DFT results

Ag2CoSnS4 in I-4, no. 82 ((001) in-plane biaxial strain of +1%) was studied in r2SCAN meta-GGA, where its mean atomic volume equals 22.6 Å3/atom.

Within r2SCAN meta-GGA, Ba2Mg4GaSn3 in P-4m2, no. 115 ([001] axis strained uniaxially by +1%) is found to have an average strain perpendicular to the loading direction of -0.310 %.